Simulation summary

PBEsol+DMFT run on orthorhombic TiHf2TaO8 [C222] (remark: not the ground state) finished: largest long-lived d-shell local moment in the paramagnetic state = 0.938 Bohr magnetons, highest instantaneous on-site magnetic moment of the d electrons = 1.325 Bohr magnetons
PBEsol+DMFT run on Mo2GaC MAX phase [P63/mmc] finished: largest long-lived d-shell local moment in the paramagnetic state = 0.107 Bohr magnetons, highest instantaneous on-site magnetic moment of the d electrons = 1.748 Bohr magnetons, quasiparticle mass enhancement 1/Z = 1.099
PBEsol+DMFT run on tetragonal Cs2PdHgBr6 [I4/mmm] finished: largest long-lived d-shell local moment in the paramagnetic state = 0.000 Bohr magnetons, highest instantaneous on-site magnetic moment of the d electrons = 0.821 Bohr magnetons
PBEsol+DMFT run on trigonal Ba2MnO3 [P-3m1] finished: largest long-lived d-shell local moment in the paramagnetic state = 4.886 Bohr magnetons, highest instantaneous on-site magnetic moment of the d electrons = 4.897 Bohr magnetons
PBEsol+DMFT run on NbI5 [P-1], at 6 GPa finished: largest long-lived d-shell local moment in the paramagnetic state = 0.053 Bohr magnetons, highest instantaneous on-site magnetic moment of the d electrons = 1.691 Bohr magnetons
PBEsol+DMFT run on tetragonal Y2NiO4 [I4/mmm] finished: largest long-lived d-shell local moment in the paramagnetic state = 1.797 Bohr magnetons, highest instantaneous on-site magnetic moment of the d electrons = 1.860 Bohr magnetons
PBEsol+DMFT run on rhombohedral Ba6Ni5O15 [R32], (10-10) biaxial strain, ε = +1% finished: largest long-lived d-shell local moment in the paramagnetic state = 1.930 Bohr magnetons, highest instantaneous on-site magnetic moment of the d electrons = 1.954 Bohr magnetons
PBEsol+DMFT run on cubic NbNi4Co [F-43m] finished: largest long-lived d-shell local moment in the paramagnetic state = 1.257 Bohr magnetons, highest instantaneous on-site magnetic moment of the d electrons = 1.756 Bohr magnetons, quasiparticle mass enhancement 1/Z = 3.165